In-Ga-O in the amorphous phase (In:Ga at. ratio 1:2), O atom (bonded to 1 In and 2 Ga; 3.45 Å from the defect) at an O vacancy holding one H (charge +1; as H on metal; the missing O was bonded to 2 In and 2 Ga; nearest metals Ga at 1.8 Å, Ga at 2.2 Å, In at 2.3 Å, In at 2.7 Å and Ga at 3.5 Å) | HSE06 on r2SCAN geometries (remark: such values missed their lab check; a learned potential made the glass; includes a lasting rearrangement of the glass) | electric quadrupole coupling constant C_Q of the O-17 nucleus: 5.97 MHz
cubic BAs (F-43m), vacancy of B next to interstitial H, in its lowest form at each charge | DD-r2SCAN (remark: not checked against measurements) | relaxation volume in charge state -2 with the Fermi level at the valence band maximum: 2.6 Å3 | relaxation volume ΔV_rel of the -2 charge state, Fermi energy at the conduction band edge: 4.7 Å3 | sensitivity of the defect formation energy to biaxial tensile strain in the (001) plane, charge state -2, electron chemical potential at the VBM: -37 meV/% | minimum ∂E_form/∂ε over orientations, uniaxial tension along [110] with lateral relaxation, charge state -2, Fermi level at Ev: -26 meV/% | max. dE_f/dε over orientations (uniaxial stress ∥ [110], tensile ε > 0, q = -2, EF = E_VBM): -10 meV/%